DFT results

cubic perovskite SrNbO3 [Pm-3m, No. 221] by GGA-PBE → heat of formation -2.81 eV per atom
NbMoSe3Te [P3m1, No. 156] by LDA (remark: doubtful: it includes the strain energy of another functional's geometry) → heat of formation -0.66 eV per atom
WHf3Se5Te3 [P3m1] by rVV10 → heat of formation -0.71 eV per atom
AlBAs2 [Pmma, No. 51] by PET-OMat-S (machine-learned potential) (remark: doubtful: it includes the strain energy of another functional's geometry) → heat of formation 0.39 eV per atom
α-Ti3C2Si by r²SCAN → heat of formation -0.97 eV per atom
anatase HfO2 [I41/amd] by revPBE (remark: doubtful: it includes the strain energy of another functional's geometry) → heat of formation -3.31 eV per atom [experiment: HfO2 (hafnia): formation enthalpy -1113 kJ/mol (298.15 K)]
PbZnSe2 [P3m1, No. 156] by PET-MAD-S 1.6 (machine-learned potential) (remark: doubtful: it relaxed to a cell whose proportions differ from the given one's by over 8%) → heat of formation -0.59 eV per atom
CaMgO2 [Fd-3m, No. 227] by r²SCAN+D4 (remark: doubtful: it includes the strain energy of another functional's geometry) → heat of formation -3.08 eV per atom